{"formula": "Ta3NbSe2", "sg": "P4mm", "xc": "rev-vdW-DF2", "net moment [μB/atom]": 0.00}
{"formula": "monoclinic AlNa3Se3", "sg": "P21/c", "xc": "r2SCAN+rVV10", "net moment [μB/atom]": 0.00}
{"formula": "triclinic V3In12AgO28", "sg": "P1", "xc": "DFT-r2SCAN", "net moment [μB/atom]": 0.00}
{"formula": "tetragonal ZrGeO4", "sg": "I41/a", "xc": "DFT-r2SCAN", "net moment [μB/atom]": 0.00}
{"formula": "WRh5", "sg": "Cmmm", "xc": "DFT-r2SCAN", "net moment [μB/atom]": 0.00}
{"formula": "orthorhombic Th3PrAs4", "sg": "Cmmm", "xc": "r2SCAN+rVV10", "remark": "4f moments left out", "net moment [μB/atom]": 0.00}
{"formula": "orthorhombic AlGaCa2O5", "sg": "Ima2", "xc": "DFT-r2SCAN", "net moment [μB/atom]": 0.00}
{"formula": "hexagonal Ti10Ge3As3", "sg": "P-62m", "xc": "DFT (LDA)", "net moment [μB/atom]": 0.00}
{"formula": "tetragonal Au4U", "sg": "I4/m", "xc": "DFT-r2SCAN", "net moment [μB/atom]": 0.00}
{"formula": "orthorhombic AlZnCsF6", "sg": "Pnma", "xc": "DFT-r2SCAN", "net moment [μB/atom]": 0.00}
{"formula": "rhombohedral Al7Ta4Ti2", "sg": "R-3m", "xc": "DFT-r2SCAN", "remark": "the magnetic order is undecided", "net moment [μB/atom]": 0.08}
{"formula": "CaPbSe2", "sg": "P4/mmm", "xc": "r2SCAN+rVV10", "net moment [μB/atom]": 0.00}